[PET-MAD-S 1.6 (machine-learned potential)] Cs4AsI (space group R-3m), neutral Cs vacancy (next to 1 As), 24-atom cell, from the pure elements: E_f = 1.01 eV
[r2SCAN+rVV10] Pt2NiCu5 (space group Pbam), neutral Cu-on-Pt antisite (Cu(Pt)), 32-atom cell, from the pure elements: E_f = 0.55 eV
[r2SCAN+D3(BJ)-ATM] HfAt4 (space group P-1), neutral Hf vacancy, 30-atom cell, Hf-rich (remark: doubtful: it includes the strain energy of another functional's geometry): E_f = 4.49 eV
[OFR2] Zr2Ti3NbN6 (space group Pm), neutral vacancy on the Zr sublattice (V(Zr)) (site 2 of 2), 24-atom cell, from the pure elements (remark: doubtful: it includes the strain energy of another functional's geometry): E_f = 3.12 eV
[HSE06] Pd9ZnBi2 (space group P4/mmm), neutral Zn-on-Pd antisite (Zn(Pd)) (site 4 of 4), 24-atom cell, from the pure elements (remark: doubtful: it includes the strain energy of another functional's geometry): E_f = -0.25 eV
[r2SCAN] In5Ga2As3Sb4 (space group Cm), neutral vacancy on the As sublattice (V(As)) (next to 4 In), 42-atom cell, from the pure elements (remark: doubtful): E_f = 2.48 eV
[vdW-DF2] Ru3Te8 (space group R-3), neutral O interstitial, 33-atom cell, Ru-rich (remark: doubtful: it includes the strain energy of another functional's geometry): E_f = -0.69 eV
[HSE06] Pb2AlTaO6 (space group Fm-3m), neutral vacancy on the Pb sublattice (V(Pb)), 30-atom cell, from the pure elements: E_f = 4.31 eV
[r2SCAN+SOC] Nb4InGaC2 (space group P-6m2), neutral In vacancy, 32-atom cell, from the pure elements: E_f = 2.27 eV
[r2SCAN+D3(BJ)] Nb2W2S7Te (space group P1), neutral S vacancy (site 1 of 7), 24-atom cell, from the pure elements: E_f = 3.06 eV
[PBEsol] TiCoAl2 (space group P4/mmm), neutral Co-on-Ti antisite (Co(Ti)), 32-atom cell, from the pure elements: E_f = 0.69 eV
[PET-OMAD-S (machine-learned potential)] NbPtGe (space group P2_1/m), neutral vacancy on the Pt sublattice (V(Pt)) (next to 4 Ge), 36-atom cell, from the pure elements: E_f = 1.14 eV
[PET-OMat-S (machine-learned potential)] Au4Ag7Sb (space group C2/m), neutral N interstitial (N(i)), 36-atom cell, from the pure elements: E_f = 2.92 eV
[PET-OMat-S (machine-learned potential)] Sc3Al3N2O6 (space group C2/m), neutral vacancy on the Sc sublattice (V(Sc)) (6-fold site), 28-atom cell, from the pure elements: E_f = 9.37 eV
[MACE-MPA-0 (machine-learned potential)] ordered Ge0.25Si0.75 (space group Pm), neutral vacancy on the Si sublattice (V(Si)) (site 2 of 12), 32-atom cell, Ge-rich: E_f = 2.88 eV
[vdW-DF2] GaSeS (space group P1), neutral vacancy on the S sublattice (V(S)) (3-fold site), 36-atom cell, from the pure elements (remark: doubtful: it includes the strain energy of another functional's geometry): E_f = 2.20 eV
[BLYP] Ti2PtPdGe2 (space group Pm), neutral Pd-on-Pt antisite (Pd(Pt)) (site 3 of 4), 48-atom cell, from the pure elements (remark: doubtful: it includes the strain energy of another functional's geometry): E_f = 0.75 eV
[HSE06] Sc4As3S (space group Cmmm), neutral S-on-As antisite (S(As)) (site 1 of 2), 32-atom cell, from the pure elements (remark: doubtful: it includes the strain energy of another functional's geometry): E_f = -0.82 eV
[HSE06] AuAgIn (space group I4mm), neutral vacancy on the Ag sublattice (V(Ag)), 27-atom cell, from the pure elements (remark: doubtful: it includes the strain energy of another functional's geometry): E_f = 0.26 eV
[r2SCAN] Co2Hf3Si4 (space group C2/m), neutral vacancy on the Co sublattice (V(Co)), 27-atom cell, from the pure elements: E_f = 1.27 eV
[r2SCAN] SrRuO3 (space group C222_1), neutral vacancy on the Sr sublattice (V(Sr)) (10-fold site), 40-atom cell, from the pure elements: E_f = 6.35 eV
[r2SCAN] Mg2CdZnO4 (space group Pm), neutral vacancy on the O sublattice (V(O)) (site 1 of 8), 64-atom cell, from the pure elements: E_f = 3.06 eV
[r2SCAN] In4Al4As3Sb5 (space group Cm), neutral Cu interstitial (Cu(i)), 32-atom cell, from the pure elements: E_f = 1.71 eV
[LDA] In2AlPSb2 (space group Cm), neutral P-on-Al antisite (P(Al)) (next to 2 P and 2 Sb), 36-atom cell, from the pure elements (remark: doubtful: it includes the strain energy of another functional's geometry): E_f = 1.83 eV